{"formula": "Ag2Se", "sg": "Pnma", "case": "holes", "xc": "r2SCAN+SOC", "remark": "The undoped crystal's own electrons and holes change the coefficient by 10 μV/K or more up to 10¹⁹ per cm³ at 300 K, up to 10²⁰ at 600 K and up to 10²⁰ at 900 K, and the second set's often at heavier doping and lower temperature too. Those values hang on the gap, and on giving electrons and holes the same relaxation time. r2SCAN usually makes a gap too narrow. HSE06 gives these bands a gap of 0.28 eV", "Seebeck coefficient S at room temperature and doping concentration 1e+18 cm⁻³ [μV K⁻¹]": 34, "Seebeck coefficient S at room temperature and doping concentration 1e+19 cm⁻³ [μV K⁻¹]": 172, "Seebeck coefficient S at room temperature and doping concentration 1e+20 cm⁻³ [μV K⁻¹]": 206, "Seebeck coefficient S at room temperature and doping concentration 1e+21 cm⁻³ [μV K⁻¹]": 68}
{"formula": "RbNdO2", "sg": "R-3m", "case": "holes", "xc": "HSE06 hybrid DFT", "Seebeck coefficient S at room temperature and doping concentration 1e+18 cm⁻³ [μV K⁻¹]": 819, "Seebeck coefficient S at room temperature and doping concentration 1e+19 cm⁻³ [μV K⁻¹]": 621, "Seebeck coefficient S at room temperature and doping concentration 1e+20 cm⁻³ [μV K⁻¹]": 424, "Seebeck coefficient S at room temperature and doping concentration 1e+21 cm⁻³ [μV K⁻¹]": 234}
{"formula": "LaPS", "sg": "Pnma, #62", "case": "mobile holes (h⁺)", "xc": "HSE06+SOC", "Seebeck coefficient S at room temperature and doping concentration 1e+18 cm⁻³ [μV K⁻¹]": 641, "Seebeck coefficient S at room temperature and doping concentration 1e+19 cm⁻³ [μV K⁻¹]": 442, "Seebeck coefficient S at room temperature and doping concentration 1e+20 cm⁻³ [μV K⁻¹]": 246, "Seebeck coefficient S at room temperature and doping concentration 1e+21 cm⁻³ [μV K⁻¹]": 73}
{"formula": "ZrMg6S8", "sg": "Fm-3m, #225", "case": "electron transport", "xc": "HSE06+SOC", "Seebeck coefficient S at room temperature and doping concentration 1e+18 cm⁻³ [μV K⁻¹]": -663, "Seebeck coefficient S at room temperature and doping concentration 1e+19 cm⁻³ [μV K⁻¹]": -465, "Seebeck coefficient S at room temperature and doping concentration 1e+20 cm⁻³ [μV K⁻¹]": -268, "Seebeck coefficient S at room temperature and doping concentration 1e+21 cm⁻³ [μV K⁻¹]": -87}
{"formula": "In2GeTe4", "sg": "I-4, #82", "case": "mobile holes (h⁺)", "xc": "r2SCAN+SOC", "remark": "The undoped crystal's own electrons and holes change the coefficient by 10 μV/K or more up to 10¹⁸ per cm³ at 600 K and up to 10¹⁹ at 900 K, and the second set's often at heavier doping and lower temperature too. Those values, of which some even have their sign reversed, hang on the gap, and on giving electrons and holes the same relaxation time. r2SCAN usually makes a gap too narrow. HSE06 gives these bands a gap of 0.99 eV", "Seebeck coefficient S at room temperature and doping concentration 1e+18 cm⁻³ [μV K⁻¹]": 606, "Seebeck coefficient S at room temperature and doping concentration 1e+19 cm⁻³ [μV K⁻¹]": 410, "Seebeck coefficient S at room temperature and doping concentration 1e+20 cm⁻³ [μV K⁻¹]": 228, "Seebeck coefficient S at room temperature and doping concentration 1e+21 cm⁻³ [μV K⁻¹]": 67}
{"formula": "Al2MgCa4Si3O14", "sg": "P1, #1", "case": "mobile holes (h⁺)", "xc": "r2SCAN+SOC", "remark": "The holes are so heavy that they may hop rather than move in bands, which the calculation assumes", "Seebeck coefficient S at room temperature and doping concentration 1e+18 cm⁻³ [μV K⁻¹]": 718, "Seebeck coefficient S at room temperature and doping concentration 1e+19 cm⁻³ [μV K⁻¹]": 519, "Seebeck coefficient S at room temperature and doping concentration 1e+20 cm⁻³ [μV K⁻¹]": 320, "Seebeck coefficient S at room temperature and doping concentration 1e+21 cm⁻³ [μV K⁻¹]": 108}
{"formula": "double perovskite Ca2NaIO6", "case": "mobile holes (h⁺)", "xc": "r2SCAN+SOC", "remark": "The holes are so heavy that they may hop rather than move in bands, which the calculation assumes", "Seebeck coefficient S at room temperature and doping concentration 1e+18 cm⁻³ [μV K⁻¹]": 836, "Seebeck coefficient S at room temperature and doping concentration 1e+19 cm⁻³ [μV K⁻¹]": 638, "Seebeck coefficient S at room temperature and doping concentration 1e+20 cm⁻³ [μV K⁻¹]": 439, "Seebeck coefficient S at room temperature and doping concentration 1e+21 cm⁻³ [μV K⁻¹]": 238}
{"formula": "UCdBa2O6", "sg": "Fm-3m, #225", "case": "mobile holes (h⁺)", "xc": "r2SCAN+SOC", "Seebeck coefficient S at room temperature and doping concentration 1e+18 cm⁻³ [μV K⁻¹]": 644, "Seebeck coefficient S at room temperature and doping concentration 1e+19 cm⁻³ [μV K⁻¹]": 446, "Seebeck coefficient S at room temperature and doping concentration 1e+20 cm⁻³ [μV K⁻¹]": 254, "Seebeck coefficient S at room temperature and doping concentration 1e+21 cm⁻³ [μV K⁻¹]": 100}
{"formula": "Y2TeS2", "sg": "Immm, #71", "case": "mobile holes (h⁺)", "xc": "r2SCAN+SOC", "Seebeck coefficient S at room temperature and doping concentration 1e+18 cm⁻³ [μV K⁻¹]": 485, "Seebeck coefficient S at room temperature and doping concentration 1e+19 cm⁻³ [μV K⁻¹]": 298, "Seebeck coefficient S at room temperature and doping concentration 1e+20 cm⁻³ [μV K⁻¹]": 170, "Seebeck coefficient S at room temperature and doping concentration 1e+21 cm⁻³ [μV K⁻¹]": 83}
{"formula": "Bi2Mg2Yb", "sg": "P-3m1, #164", "case": "mobile holes (h⁺)", "xc": "r2SCAN+SOC", "remark": "The undoped crystal's own electrons and holes change the coefficient by 10 μV/K or more up to 10²¹ per cm³ at 300 K, up to 10²¹ at 600 K and up to 10²¹ at 900 K, and the second set's often at heavier doping and lower temperature too. Those values, of which some even have their sign reversed, hang on the overlap, and on giving electrons and holes the same relaxation time. r2SCAN can close a real gap; The holes are so heavy that they may hop rather than move in bands, which the calculation assumes", "Seebeck coefficient S at room temperature and doping concentration 1e+18 cm⁻³ [μV K⁻¹]": -65, "Seebeck coefficient S at room temperature and doping concentration 1e+19 cm⁻³ [μV K⁻¹]": -65, "Seebeck coefficient S at room temperature and doping concentration 1e+20 cm⁻³ [μV K⁻¹]": -66, "Seebeck coefficient S at room temperature and doping concentration 1e+21 cm⁻³ [μV K⁻¹]": -75}
{"formula": "chalcopyrite CuAlS2", "sg": "I-42d", "case": "electrons", "xc": "HSE06+SOC", "Seebeck coefficient S at room temperature and doping concentration 1e+18 cm⁻³ [μV K⁻¹]": -426, "Seebeck coefficient S at room temperature and doping concentration 1e+19 cm⁻³ [μV K⁻¹]": -236, "Seebeck coefficient S at room temperature and doping concentration 1e+20 cm⁻³ [μV K⁻¹]": -105, "Seebeck coefficient S at room temperature and doping concentration 1e+21 cm⁻³ [μV K⁻¹]": -34}
{"formula": "BaSrZn2F8", "sg": "I-4", "case": "electrons", "xc": "r2SCAN+SOC", "Seebeck coefficient S at room temperature and doping concentration 1e+18 cm⁻³ [μV K⁻¹]": -419, "Seebeck coefficient S at room temperature and doping concentration 1e+19 cm⁻³ [μV K⁻¹]": -227, "Seebeck coefficient S at room temperature and doping concentration 1e+20 cm⁻³ [μV K⁻¹]": -76}
{"formula": "ZnNa2Ge2S6", "sg": "Cc, #9", "case": "mobile holes (h⁺)", "xc": "HSE06+SOC", "Seebeck coefficient S at room temperature and doping concentration 1e+18 cm⁻³ [μV K⁻¹]": 544, "Seebeck coefficient S at room temperature and doping concentration 1e+19 cm⁻³ [μV K⁻¹]": 348, "Seebeck coefficient S at room temperature and doping concentration 1e+20 cm⁻³ [μV K⁻¹]": 170, "Seebeck coefficient S at room temperature and doping concentration 1e+21 cm⁻³ [μV K⁻¹]": 65}
{"formula": "pyrochlore Sc2Ge2O7", "case": "mobile holes (h⁺)", "xc": "HSE06+SOC", "Seebeck coefficient S at room temperature and doping concentration 1e+18 cm⁻³ [μV K⁻¹]": 766, "Seebeck coefficient S at room temperature and doping concentration 1e+19 cm⁻³ [μV K⁻¹]": 568, "Seebeck coefficient S at room temperature and doping concentration 1e+20 cm⁻³ [μV K⁻¹]": 370, "Seebeck coefficient S at room temperature and doping concentration 1e+21 cm⁻³ [μV K⁻¹]": 182}
{"formula": "ordered AgIn0.5Ga0.5O2", "sg": "P-3m1, #164", "case": "mobile holes (h⁺)", "xc": "r2SCAN+SOC", "remark": "The undoped crystal's own electrons and holes change the coefficient by 10 μV/K or more up to 10¹⁸ per cm³ at 600 K and up to 10¹⁹ at 900 K, and the second set's often at heavier doping and lower temperature too. Those values, of which some even have their sign reversed, hang on the gap, and on giving electrons and holes the same relaxation time. r2SCAN usually makes a gap too narrow. HSE06 gives these bands a gap of 1.74 eV", "Seebeck coefficient S at room temperature and doping concentration 1e+18 cm⁻³ [μV K⁻¹]": 768, "Seebeck coefficient S at room temperature and doping concentration 1e+19 cm⁻³ [μV K⁻¹]": 570, "Seebeck coefficient S at room temperature and doping concentration 1e+20 cm⁻³ [μV K⁻¹]": 372, "Seebeck coefficient S at room temperature and doping concentration 1e+21 cm⁻³ [μV K⁻¹]": 179}
{"formula": "Al4Sr3O9", "sg": "P-1, #2", "case": "electron transport", "xc": "HSE06+SOC", "Seebeck coefficient S at room temperature and doping concentration 1e+18 cm⁻³ [μV K⁻¹]": -385, "Seebeck coefficient S at room temperature and doping concentration 1e+19 cm⁻³ [μV K⁻¹]": -196, "Seebeck coefficient S at room temperature and doping concentration 1e+20 cm⁻³ [μV K⁻¹]": -59}
{"formula": "HoOCl", "sg": "P4/nmm, #129", "case": "mobile holes (h⁺)", "xc": "HSE06 hybrid DFT", "Seebeck coefficient S at room temperature and doping concentration 1e+18 cm⁻³ [μV K⁻¹]": 660, "Seebeck coefficient S at room temperature and doping concentration 1e+19 cm⁻³ [μV K⁻¹]": 462, "Seebeck coefficient S at room temperature and doping concentration 1e+20 cm⁻³ [μV K⁻¹]": 272, "Seebeck coefficient S at room temperature and doping concentration 1e+21 cm⁻³ [μV K⁻¹]": 132}
{"formula": "ordered Hg0.4Cd0.4Zn0.2Te", "sg": "I-4m2, #119", "case": "electron transport", "xc": "HSE06+SOC", "Seebeck coefficient S at room temperature and doping concentration 1e+18 cm⁻³ [μV K⁻¹]": -152, "Seebeck coefficient S at room temperature and doping concentration 1e+19 cm⁻³ [μV K⁻¹]": -48}
{"formula": "ZnInAlSe4", "sg": "I-4", "case": "electrons", "xc": "r2SCAN+SOC", "Seebeck coefficient S at room temperature and doping concentration 1e+18 cm⁻³ [μV K⁻¹]": -286, "Seebeck coefficient S at room temperature and doping concentration 1e+19 cm⁻³ [μV K⁻¹]": -116, "Seebeck coefficient S at room temperature and doping concentration 1e+20 cm⁻³ [μV K⁻¹]": -32}
{"formula": "AgLa3O6", "sg": "P2/m, #10", "case": "mobile holes (h⁺)", "xc": "r2SCAN+SOC", "remark": "The undoped crystal's own electrons and holes change the coefficient by 10 μV/K or more up to 10¹⁸ per cm³ at 900 K, and the second set's often at heavier doping and lower temperature too. Those values hang on the gap, and on giving electrons and holes the same relaxation time. r2SCAN usually makes a gap too narrow. HSE06 gives these bands a gap of 2.47 eV", "Seebeck coefficient S at room temperature and doping concentration 1e+18 cm⁻³ [μV K⁻¹]": 637, "Seebeck coefficient S at room temperature and doping concentration 1e+19 cm⁻³ [μV K⁻¹]": 439, "Seebeck coefficient S at room temperature and doping concentration 1e+20 cm⁻³ [μV K⁻¹]": 250, "Seebeck coefficient S at room temperature and doping concentration 1e+21 cm⁻³ [μV K⁻¹]": 111}
{"formula": "BaN6", "sg": "P21/m, #11", "case": "electron transport", "xc": "HSE06+SOC", "Seebeck coefficient S at room temperature and doping concentration 1e+18 cm⁻³ [μV K⁻¹]": -547, "Seebeck coefficient S at room temperature and doping concentration 1e+19 cm⁻³ [μV K⁻¹]": -350, "Seebeck coefficient S at room temperature and doping concentration 1e+20 cm⁻³ [μV K⁻¹]": -164, "Seebeck coefficient S at room temperature and doping concentration 1e+21 cm⁻³ [μV K⁻¹]": -31}
{"formula": "Ba3As2P", "sg": "P-62m", "case": "holes", "xc": "HSE06+SOC", "Seebeck coefficient S at room temperature and doping concentration 1e+18 cm⁻³ [μV K⁻¹]": 471, "Seebeck coefficient S at room temperature and doping concentration 1e+19 cm⁻³ [μV K⁻¹]": 278, "Seebeck coefficient S at room temperature and doping concentration 1e+20 cm⁻³ [μV K⁻¹]": 119, "Seebeck coefficient S at room temperature and doping concentration 1e+21 cm⁻³ [μV K⁻¹]": 67}
{"formula": "HfTi2Pd4As4", "sg": "Pm", "case": "electrons", "xc": "r2SCAN+SOC", "remark": "The undoped crystal's own electrons and holes change the coefficient by 10 μV/K or more up to 10²¹ per cm³ at 300 K, up to 10²¹ at 600 K and up to 10²¹ at 900 K, and the second set's often at heavier doping and lower temperature too. Those values, of which some even have their sign reversed, hang on the overlap, and on giving electrons and holes the same relaxation time. r2SCAN can close a real gap. HSE06 gives these bands no gap", "Seebeck coefficient S at room temperature and doping concentration 1e+18 cm⁻³ [μV K⁻¹]": -4, "Seebeck coefficient S at room temperature and doping concentration 1e+19 cm⁻³ [μV K⁻¹]": -5, "Seebeck coefficient S at room temperature and doping concentration 1e+20 cm⁻³ [μV K⁻¹]": -13, "Seebeck coefficient S at room temperature and doping concentration 1e+21 cm⁻³ [μV K⁻¹]": -38}
{"formula": "Ti3GaC2", "sg": "P63/mmc", "case": "electrons", "xc": "HSE06+SOC", "Seebeck coefficient S at room temperature and doping concentration 1e+18 cm⁻³ [μV K⁻¹]": 8, "Seebeck coefficient S at room temperature and doping concentration 1e+19 cm⁻³ [μV K⁻¹]": 8, "Seebeck coefficient S at room temperature and doping concentration 1e+20 cm⁻³ [μV K⁻¹]": 8, "Seebeck coefficient S at room temperature and doping concentration 1e+21 cm⁻³ [μV K⁻¹]": 8}